Calculated properties

1. SnB2TiO6 (space group R-3, rhombohedral), vanadium incorporated on the titanium sublattice, site fraction 1/4: HSE06 hybrid DFT computed energy gap between occupied and unoccupied states 1.900 eV, net magnetic moment of the simulation cell (spin only) 1 μ_B, largest local spin magnetic moment μ_spin 1.003 μ_B
2. Ge5Si (space group P21/m, monoclinic), (010) surface plane, H-terminated 8.0 Å slab: HISS IP 5.0 eV
3. CoInSn (space group P4/mbm, tetragonal): r2SCAN+rVV10 electronic density of states near the Fermi level (within about 0.4 eV) 0.626 states/eV per atom
4. Mg2CdZn3S6 (space group Cm, monoclinic): r2SCAN0 computed largest Eg near the Fermi energy 4.353 eV, computed energy gap between occupied and unoccupied states 4.353 eV
5. Hf2Mn3Fe (space group R-3m, rhombohedral), neutral manganese-on-hafnium antisite, supercell size: 24 atoms, reference: pure elements: r2SCAN meta-GGA formation enthalpy 1.3 eV
6. Ti2MnCo6As6 (space group R-3, rhombohedral): SevenNet-l3i5 (machine-learned potential) polycrystalline shear modulus in the Voigt-Reuss-Hill approximation 20.31 GPa, Hill-averaged Young's modulus 57.09 GPa, highest Γ-point phonon frequency of the simulation cell 279.4 cm-1, formation energy referenced to the P-3m1 phases of TiCo2As2 and MnCo2As2 -14.85 meV per atom, Poisson's ratio νH in the Hill approximation 0.406, isotropic aggregate VP 4.181 km s⁻¹
7. K2NaRhH6 (space group P-3m1, trigonal), neutral potassium vacancy defect, supercell size: 30 atoms, reference: pure elements: MS-PBEl (remark: doubtful: it includes the strain energy of another functional's geometry) formation enthalpy 3.4 eV
8. CdZn3S3Te (space group Cm): HSE06 hybrid DFT minimum interatomic distance 2.387 Å